Se interface diffusion at the Rh(111) ∥ α-Al2O3(0001) CSL interface (Al-terminated), matched at 3:1 surface cells, rotated by 30°, Al2O3 strained by -2.2% and -2.2%; r2SCAN (remark: this method missed its lab check; an idealized interface; the cell's two interfaces act on each other across the thin layer); relative energy of substitutional Se, referenced to the most stable Se state there 0.00 eV; relative energy of the substitutional Se–vacancy pair on Rh sites, referenced to the most stable Se state there 0.38 eV